Compound & Symmetry & System & Theory & Remark & Result \\
\hline
GaAlS2Se & Cm & (010) surface, 5.6 Å film & DFT (PBEsol) & doubtful: the cells may differ in a second way, such as a distortion that only some of them made, so their differences needn't come from the stated change & surface formation energy 0.54 J/m2 \\
Cu$_{3}$NiCo$_{3}$ & #44 & - & EAM (force field) & - & min. optical phonon freq. at Γ (imag. as negative) 70.57 1/cm \\
YHSe$_{2}$ & - & two-dimensional structure & r2SCAN+D3(BJ)-ATM & - & electron affinity χ 4.09 eV \\
NiPdGe & #129 & - & hybrid DFT (HSE06) & - & mean density of states in a window of roughly ±0.4 eV centred on E$_{F}$ 0.141 states/eV per atom \\
(001)-oriented NbTa$_{4}$C$_{5}$ surface & #87 & 4.4-Å-thick slab & HSE12s & doubtful & mean density of states in a window of roughly ±0.2 eV centred on E$_{F}$ 0.250 states/eV per atom \\
GaIn$_{2}$Sc$_{2}$N$_{5}$ & #160 & - & hybrid DFT (HSE06) & - & ΔE$_{f}$ -0.75 eV atom⁻¹ \\
NaH$_{2}$I & #11 & - & PET-MAD-S 1.6+D3(BJ) (machine-learned potential) & doubtful & ΔE$_{f}$ -0.79 eV atom⁻¹ \\
BiIn$_{2}$Ag$_{9}$ & #123 & neutral carbon at an interstitial site, pure-element reservoirs, 24-atom supercell & DFT (r2SCAN) & - & ΔE$_{f}$ 3.78 eV \\
CrMnAl2 & P4mm & (110) surface, 6.1 Å film & optB86b-vdW & - & work function φ 4.71 eV \\
Sc2TiO5 & Cmcm & (001) surface, 20.0 Å film & HSE03 & - & computed energy band gap 4.69 eV \\
SnSb2Te4 & R-3m & V substituting for Sb, 1 in 8 & rVV10 & - & maximum local spin moment 2.230 Bohr magnetons \\
Ag$_{3}$Au$_{8}$Sr & #8 & lithium incorporated on the silver sublattice (next to 4 Ag and 12 Au), 16.7% Li doping & EV93 & - & mean density of states in a window of roughly ±0.4 eV centred on E$_{F}$ 0.279 states/eV per atom \\
Y2Ni2Sn & Immm & (010) surface, 5.6 Å film & DFT (LDA) & - & mean density of states in a window of roughly ±0.2 eV centred on E$_{F}$ 0.773 states/eV per atom \\
LaCoO3 & Pnma & (001) surface, 10.8 Å film & hybrid DFT (HSE06) & - & VBM depth below vacuum 6.26 eV \\
ZnTi$_{2}$Sb$_{3}$ & #115 & neutral missing antimony atom (5-fold site), 24-site supercell & hybrid DFT (HSE06) & - & mean density of states in a window of roughly ±0.4 eV centred on E$_{F}$ 0.516 states/eV per atom \\
Rh$_{6}$BaSi$_{4}$ & #187 & - & HSE12s & - & mean density of states in a window of roughly ±0.4 eV centred on E$_{F}$ 0.265 states/eV per atom \\
Al$_{2}$CuZr & #12 & neutral missing zirconium atom (20-fold site), 36-site supercell & r2SCAN+rVV10 & - & mean density of states in a window of roughly ±0.4 eV centred on E$_{F}$ 0.333 states/eV per atom \\
Al$_{4}$CuNiEu$_{2}$ & #6 & - & DFT (r2SCAN) & - & mean atomic volume 19.8 A^3/atom \\
Ga$_{2}$PtY$_{3}$Mg$_{3}$ & #157 & - & DFT (LDA) & - & mean density of states in a window of roughly ±0.4 eV centred on E$_{F}$ 0.742 states/eV per atom \\
LaYPt2 & Amm2 & - & DFT (PBEsol) & - & mean density of states in a window of roughly ±0.2 eV centred on E$_{F}$ 0.655 states/eV per atom; Fermi-surface average of v$_{F}$ 4.856 10⁵ m/s; G$_{H}$ 31.16 GPa; Young's modulus (Voigt–Reuss–Hill average) 84.91 GPa; VRH Poisson's ratio 0.362; polycrystalline longitudinal sound velocity 3.590 km/s \\
(100)-oriented Sn$_{2}$Ru surface & #140 & 9.5-Å-thick slab & hybrid DFT (HSE06) & - & mean density of states in a window of roughly ±0.2 eV centred on E$_{F}$ 0.561 states/eV per atom \\
PdRb$_{2}$BrCl$_{2}$I & #38 & - & DD-RSH-CAM & - & computed energy band gap 4.18 eV \\
V$_{2}$Sc$_{2}$Ge$_{2}$N & #139 & neutral missing germanium atom, pure-element reservoirs, 35-atom supercell & DFT (PBEsol) & - & ΔE$_{f}$ 2.33 eV \\
Fe6Co2N & I4/mmm & (101) surface, 8.2 Å film & DFT (r2SCAN) & - & mean nearest-neighbor separation 2.041 angstrom; vertical distance between the film's topmost and bottommost nuclei 6.973 angstrom; shortest nearest-neighbor distance 1.861 angstrom \\
NbBiBa$_{2}$O$_{6}$ & #146 & neutral niobium antisite on the barium site (site 1 of 2), pure-element reservoirs, 30-atom supercell & SCAN+rVV10 & doubtful: it includes the strain energy of another functional's geometry & ΔE$_{f}$ 2.08 eV \\
HfZrCoSi2 & I-4m2 & (100) surface, 5.7 Å film & hybrid DFT (HSE06) & doubtful: it includes the strain energy of another functional's geometry & surface formation energy 1.75 J/m2 \\
blossite (V$_{2}$Cu$_{2}$O$_{7}$) & - & (010) facet, 15.2-Å-thick slab & DFT (r2SCAN) & not the ground state & VBM depth below vacuum 6.85 eV \\
W$_{2}$V$_{11}$ & #166 & neutral missing vanadium atom (6-fold site), W-rich environment, 52 atoms per supercell & DFT (PBEsol) & - & ΔE$_{f}$ 2.35 eV \\
(100)-oriented Cu$_{4}$Ag$_{2}$Ni surface & #107 & 6.9-Å-thick slab & TM & doubtful: it includes the strain energy of another functional's geometry & surface formation energy 1.96 J/m2 \\
PtLa$_{2}$Si$_{2}$ & #12 & - & SevenNet-0 (machine-learned potential) & - & min. optical phonon freq. at Γ (imag. as negative) 44.97 1/cm \\
W$_{4}$B$_{3}$ & - & (010)-oriented slab, thickness of about 8 Å, with substitution of the outermost W by Mo & hybrid DFT (HSE06) & - & work function φ 4.45 eV \\
Ga$_{3}$CaBa$_{3}$ & #194 & neutral gallium self-interstitial, 42-site supercell & r2SCAN+SOC & - & mean density of states in a window of roughly ±0.4 eV centred on E$_{F}$ 0.552 states/eV per atom \\